First-principles data

Within PBEsol on HSE06 geometries, a substitutional Na impurity in diamond (carbon) (charge -2, spin 1/2, about C3v symmetry, nucleus: C with 4 C at 1.52 to 1.55 Å, 2.23 Å from the atom with the most spin, mean of 3 alike) (remark: not a gapped ground state in this method) is found to have a ¹³C isotropic hyperfine parameter a_iso of 22.5 MHz, a ¹³C anisotropic hyperfine parameter b (A∥ = a + 2b) of 2.29 MHz and a spin density integrated over the atom's Voronoi cell of 0.020 electrons.

Within HSE, Cl substituting for C paired with Ga substituting for Si in 4H-carborundum (4H polytype, charge -1, spin 1/2, on the hexagonal site of C and the hexagonal site of Si, about C1 symmetry, nucleus: C with 4 Si at 1.84 to 1.89 Å, 1.84 Å from the atom with the most spin) is found to have a ¹³C isotropic hyperfine parameter a_iso of 22.4 MHz, a ¹³C anisotropic hyperfine parameter b (A∥ = a + 2b) of 2.94 MHz, a spin density integrated over the atom's Voronoi cell of 0.035 electrons, a PAW-sphere s spin population of the atom of 0.003 electrons and an integrated p spin density inside the atomic PAW sphere of 0.010 electrons.